DFT results

CuNb2O6 (Pbcn) / r2SCAN+U / bulk modulus: 142 GPa
pyrochlore yttrium hafnate (Fd-3m) / r2SCAN meta-GGA / electron polaron level below the CBM: 2.34 eV / self-trapping energy of the electron polaron: 0.77 eV
HfZr2N (Cmc21), interstitial Cl / r2SCAN meta-GGA / Cl–host binding energy for a single guest atom: 1.47 eV / relaxation volume of one Cl interstitial: 13.5 Å³ / change in total cell magnetisation on addition of one chlorine atom: 0.00 μB
BiInS3 (Pnma) / r2SCAN+rVV10 / atomic volume: 23.8 Å^3/atom
W5InB18 (P3m1) / r2SCAN meta-GGA / bulk modulus: 235 GPa
AuCu3-type YTl3 (Pm-3m) / r2SCAN meta-GGA / bulk modulus: 54 GPa
Ba7CaTa32O88 (P312) / r2SCAN meta-GGA / atomic volume: 13.4 Å^3/atom
Zr7Co3 (P63mc), (10-10) surface / r2SCAN meta-GGA (remark: on (10−10), nearest to Co and Zr) / r²SCAN co-adsorption energy of adjacent H2 fragments: -1.70 eV
Ti8AlC4 (I4/m) / r2SCAN meta-GGA / formation energy from the elements: -0.74 eV per atom
Mg2Pt3Sn2 (R3m), neutral Mg vacancy / r2SCAN meta-GGA / net magnetic moment of the vacancy supercell relative to the pristine supercell: 0.00 μB
K2Ca2Si2O7 (P-31m) / HSE06 hybrid DFT / theoretical band gap: 6.68 eV
LaAu5Zn (I-4m2) / r2SCAN meta-GGA / magnetization M: 0.00 μB per atom